Calculated properties

| Compound | Space group | Method | Calculated bandgap difference (lowest direct − fundamental, DD-RSH-CAM) [eV] |
|---|---|---|---|
| BaZrN₂ | P4/nmm | DD-RSH-CAM with spin-orbit coupling | 0.00 |
| BiMg₂O₄ | Pmna | DD-RSH-CAM with spin-orbit coupling | 0.21 |
| rock-salt MgS | - | DD-RSH-CAM | 0.99 |
| CaGe4O9 | C2 | DD-RSH-CAM with spin-orbit coupling | 0.00 |
| AgC₂O₂ | P2₁/c | DD-RSH-CAM with spin-orbit coupling | 0.05 |
| Be₄Te₃Se | P-4m2 | DD-RSH-CAM with spin-orbit coupling | 0.00 |
| Zn₃Mo₂O₉ | P2₁/m | DD-RSH-CAM with spin-orbit coupling | 0.05 |
| YSc₃O₆ | P2₁/m | DD-RSH-CAM with spin-orbit coupling | 0.00 |
| LuInO₃ | Ibca | DD-RSH-CAM with spin-orbit coupling | 0.00 |
| Ag₂InBSe₄ | I-4 | DD-RSH-CAM with spin-orbit coupling | 0.05 |
| CdZn₄Te₅ | P3m1 | DD-RSH-CAM with spin-orbit coupling | 0.00 |
| BaAl₂O₄ | P6₃22 | DD-RSH-CAM with spin-orbit coupling | 0.15 |
| Ba₆Sc₂Ga₄O₁₅ | Cc | DD-RSH-CAM with spin-orbit coupling | 0.00 |
| ZnSc₂O₄ spinel | - | DD-RSH-CAM with spin-orbit coupling | 0.00 |
| TiSnO4 | Cmmm | DD-RSH-CAM with spin-orbit coupling | 0.00 |
| NiSi₃P₄ | I-42m | DD-RSH-CAM | 0.10 |